First-principles data

HSE06 predicts that a Bi(Sn) center (next to 3 S and 3 Se) in a sheet of S₂Se₄Sn₃ (1 of 9 replaced) has a CBM depth below vacuum of 6.20 eV.

PET-MAD-S 1.6+D3(BJ) (machine-learned potential) gives I₄S₃Sb₄Se in Pm a ΔH_f of -0.52 eV atom⁻¹.

PBE+D3(BJ) predicts that a free-standing 2D crystal of indium monotelluride in R3m (3 ML) (remark: doubtful) has an effective mass of electrons of 0.11 m0.

rVV10 gives a neutral S vacancy (site 2 of 2) in NiPS3 in C2/m (30-atom cell) a maximum displacement of a host atom from its unrelaxed position of 0.329 Å.

PBEsol gives the (11-20) surface of WSiC2 in P63mc (4.6 Å film) an average nearest-neighbor distance ⟨d_NN⟩ of 1.876 Å, a film thickness measured between the outermost atomic centers of 3.207 Å and a shortest interatomic distance d_min of 1.821 Å.

RPBE predicts that the (100) face of gold in I4/mmm (slab thickness = 11.9 Å) (remark: doubtful: it includes the strain energy of another functional's geometry) has a surface energy σ of 0.62 J m-2. In experiments on Au (Fm-3m), the mean surface energy is 1.35 J/m² (solid-vapor interface).

LDA gives the (001) face of CuGeHf in I4/mmm (slab thickness = 13.3 Å) a calculated bandgap energy of 0.00 eV.

PBEsol gives a neutral Va(Mo) center in CMoTi in P3m1 (27-atom simulation cell) a density of states N(E) averaged over approximately E_F ± 0.4 eV of 0.626 states/eV per atom.

MACE-MPA-0+D3(BJ) (machine-learned potential) gives Hf5ZrN6O3 in Cm a cell volume per atom of 11.8 Å³ per atom.

PBE gives C₄KY in C2/m a calculated widest band gap in the vicinity of the Fermi level of 2.234 eV and a calculated gap between the highest occupied and lowest unoccupied levels of 2.234 eV.

LDA gives AgSe in C2/c a lattice parameter a of 6.435 Å, a lattice parameter b of 4.057 Å, a lattice constant c of 6.431 Å, a calculated density of 7.797 g/cm³, an average nearest-neighbor distance ⟨d_NN⟩ of 2.530 Å and an angle β between the conventional lattice vectors a and c of 108.5 deg.

r2SCAN gives ordered Cd₀.₅Hg₀.₅S₀.₅Te₀.₅ in R3m a lattice parameter a of 4.416 Å, a lattice constant c of 21.63 Å, a calculated density of 6.444 g/cm³, an average nearest-neighbor distance ⟨d_NN⟩ of 2.623 Å and a mean Cd–neighbor distance (4 nearest neighbors) of 2.720 Å.

rev-vdW-DF2 gives an As(Se) center (next to 3 Bi and 3 Sb) in BiSbSe₄Sn in R3m (1 of 16 replaced) an energy of substitution of 0.92 eV.

PBE+D3(BJ) gives the (010) face of AgAu in Pmmn (slab thickness = 6.1 Å) a density of states N(E) averaged over approximately E_F ± 0.2 eV of 0.350 states/eV per atom.

HSE06 predicts that the (010) face of MgMnS₂ in Cm (slab thickness = 7.3 Å) (remark: not the ground state) has a calculated bandgap energy of 2.50 eV.

PBE predicts that the (11-20) surface of hexagonal LiO in P63/mmc (7.9 Å film) has a CBM depth below vacuum of 2.67 eV.

PBEsol gives Nb2CN in P3m1 a density of states N(E) averaged over approximately E_F ± 0.4 eV of 0.618 states/eV per atom.

MEAM (force field) predicts that the (111) surface of Cu in Fm-3m (8.2 Å film) has a surface energy σ of 1.17 J m-2. As measured, Cu (Fm-3m) has a mean surface energy of 1.67 J/m² (solid-vapour, used for boundary data at 1065 C).

PET-OMAD-S (machine-learned potential) gives the (001) face of arsenopyrite-type RuSSb (slab thickness = 5.7 Å) a surface energy σ of 0.97 J m-2.

r2SCAN predicts that the (112̄0) face of CoRu in R3̄m (slab thickness = 5.2 Å) (remark: doubtful) has a work function φ of 4.38 eV.

r2SCAN predicts that a Te(Se) center in wurtzite cadmium selenide in P6₃mc (1 of 18 replaced) (remark: doubtful: it includes the strain energy of another functional's geometry) has an energy of substitution of 0.49 eV.

HSE06@PBE gives a free-standing 2D crystal of Ge₃PbSe₄ (remark: doubtful) an ionization potential (IP) of 5.07 eV.

PET-MAD-S 1.6 (machine-learned potential) gives the (101̄0) face of ordered Zr₀.₅Ti₀.₅ in P3̄m1 (slab thickness = 10.5 Å) a surface energy σ of 1.83 J m-2.

PBEsol gives a neutral Va(W) center in χ-Co₃W (24-atom simulation cell) a density of states N(E) averaged over approximately E_F ± 0.4 eV of 1.051 states/eV per atom, a near-E_F spin polarization of -29.76 %, a total magnetization of the cell of 10.74 μ_B and a largest single-site spin moment (m_max) of 0.967 μ_B.